Calculations on a C atom (bonded to O and Ru, and to 2 Mo of the surface) of intact adsorbed RuCpEt(CO)2 on bare Mo(110) slab (coverage 0.89 per nm²) with r²SCAN on r²SCAN+rVV10 geometries yield a Bader atomic charge q(C) in the electronic ground state of 0.17 e, a Bader charge of C with the core hole (hole charge included) of -0.47 e and a Bader electrons gained by the adsorbate upon core-hole creation (overestimates the charge transfer) of 1.05. Calculations on HCO on CHC/Rh(111) at a precoverage of 4.0 CHC/nm² (1.01 nm² cell) with rev-vdW-DF2 (remark: this method missed its lab check on clean surfaces; the surface itself rearranges; the layer rearranges into a lower form than its reference; an adsorbed state may be short-lived) yield a coverage-induced change in adsorption energy from the clean surface (positive if weaker) of 0.10 eV. Calculations on one Al atom on free-standing monolayer 1H-WS2 with two neighbouring S vacancies in the upper face (where it lands from above) with r²SCAN+rVV10 yield a Bader charge of Al of 0.91 e, a Hirshfeld-partitioned spin magnetization on Al of 0.90 μB, a net magnetic moment (spin) of 3 μB and a nearest-neighbor Al–W distance of 2.71 angstrom. With B3LYP-D4/C-PCM with no outer waters, we obtain for [CrF6]³⁻ dissolved in water (octahedral, quartet) an interatomic distance between bonded chromium and fluorine atoms of 1.947 angstrom. Calculations on the reaction O(surface) + 2 HF(g) → 2 F(surface) + H2O(g) on rearranged F-containing amorphous Al2O3 after replacement of 0.9 O/nm² with 2 F each (1.11 nm² cell) with HSE06//r²SCAN+rVV10 (remark: not checked against measurements; one patch of a glass that a learned potential made) yield a mean energy of reaction for building up this coverage from zero of -1.43 eV. With r²SCAN, we obtain for a Ga atom (bonded to 4 O; 3.42 Å from the defect) at interstitial H (charge +1; as a hydroxyl; nearest metals In at 2.4 Å, Ga at 2.5 Å, In at 2.6 Å, Ga at 3.0 Å and Ga at 3.4 Å) in amorphous In-Ga oxide (In:Ga = 1:5) (remark: not checked against measurements; a learned potential made the glass; without the cell's charged background, about 0.2 eV higher per unit of positive charge; with the core hole its sign may differ) a Ga 1s BE shift (initial state only) vs. mean Ga BE of the defect-free film of -0.17 eV and a defect-induced initial-state shift in the Ga 1s binding energy of the same atom of 0.03 eV. With HSE06 on r²SCAN geometries, we obtain for an O atom (bonded to 2 In, 1 Ga and 1 Zn; to 2 In and 1 Zn without the defect; 3.08 Å from the defect) at an O vacancy (charge +2; the missing O was bonded to 4 In; nearest metals In at 2.3 Å, In at 2.3 Å, In at 2.6 Å, In at 2.6 Å and In at 3.3 Å) in amorphous In-Ga-Zn oxide (In:Ga:Zn = 4:2:3) (remark: such values missed their lab check; a learned potential made the glass) a ¹⁷O QCC (C_Q) of 2.26 MHz. With RPBE//r²SCAN+rVV10, we obtain for the etch reaction ScF3(s) + 2 PMe3(g) → ScF3(PMe3)2(g) of ScF3 bulk phase (space group Pm-3m) (remark: only r2SCAN+rVV10 has a lab check's verdict) a total reaction energy per atom removed of 0.93 eV. Calculations on gaseous LuBr⁺ (doublet, cation of: lutetium monobromide) with ωB97X-D3(BJ) yield a zero-point energy of 0.018 eV and a harmonic wavenumber (ω_e) of 297 1/cm. With HSE06 (relaxed in HSE06), we obtain for two H trapped at one O vacancy in amorphous In–Ga–O with an In:Ga cation ratio of 1:1 (mean over sites) (remark: a learned potential made the glass; not checked against measurements) a lowest single-step E_a (2 M–H → M–H + O–H, q = 0) of 1.35 eV and an E_a,min of a single metal-to-metal H hop, q = 0 of 1.18 eV. With r²SCAN+rVV10, we obtain for the reaction O-H* + Ti(OiPr)4 → O-Ti(OiPr)3* + iPrOH (first ligand exchange) on Ge(100)-(2×1) with each dimer carrying OH on one atom and H on the other, OH always on the same side of the row (1.28 nm² cell) (remark: crowded by its periodic images) a ΔZPE‡ (transition state minus adsorbed state) of -0.11 eV and a zero-point correction to E_TS, with the separated reactants as the zero of energy of -0.06 eV. With scalar-relativistic CCSD(T), we obtain for the Ar–Br pair (neutral atoms, isolated) (lowest electronic state found, head-on collision, by centre-of-mass energy) (remark: not checked against measurements) a distance of closest approach r_0 at E = 1000 eV of 0.532 angstrom. Calculations on a free-standing (100) film of 8 cation layers cut from tetragonal (P42/nmc) HfO2 (indexed on a 3.6 × 3.6 × 5.2 Å cell, with 3 × (O replaced by 2 F) on each face per 37 Å² cell) with r²SCAN+rVV10 (remark: not checked against measurements; it may have no barrier to the lower form; only metastable; the k-mesh can miss a band edge) yield a χ (from bulk CBM, face with higher E_vac) of 5.00 eV and an EA (bulk band edge, lower-vacuum-level surface) of 4.83 eV. Calculations on the reaction Ni* + 2 Cl* + PEt3(g) → Ni vacancy + NiCl2(PEt3)(g) at a top Ni atom (originally bonded to 5 Cl) on NiCl2(10-14) (1.44 nm² cell) with r²SCAN+rVV10 (remark: not checked against measurements; a structure isn't fully relaxed; another spin state is close in energy) yield a total reaction energy per atom removed of 1.58 eV. Calculations on Sn at the coincidence boundary between Cu (111) and hexagonal wurtzite AlN (0001) terminated by Al (one solute atom per 0.72 nm², matched at 13:9 surface cells, rotated by 13.9°, AlN strained by -2.2% and -2.2%) with r²SCAN (remark: this method missed its lab check; an idealized interface, with no sites tried inside the AlN; the conductor would break within itself first; includes a transfer of charge that parted faces wouldn't have) yield a Rice-Wang change in cleavage work per impurity atom (negative when embrittling), impurity left on the AlN side of the cleaved interface of -1.01 eV and a ΔW_sep (solute on the AlN fracture surface) of -0.22 J/m^2. With HISS, we obtain for a Na interstitial defect in α-quartz silica (net spin 1 μB at charge 0 and 0 μB at charge -1, in a metastable form at charge 0) (remark: one charge is never the lowest (negative U); such values missed their lab check) a reorganisation energy λ for q = 0, starting at the q = -1 equilibrium geometry of 2.97 eV, a Huang–Rhys factor in charge state 0, starting from the geometry of charge state -1 of 130, an energy of the effective phonon mode at charge 0, 1D configuration coordinate for the 0/-1 transition of 21 meV, a reorganisation energy λ for q = -1, starting at the q = 0 equilibrium geometry of 2.53 eV, a Huang–Rhys factor in charge state -1, starting from the geometry of charge state 0 of 79 and an energy of the effective phonon mode at charge -1, 1D configuration coordinate for the 0/-1 transition of 29 meV.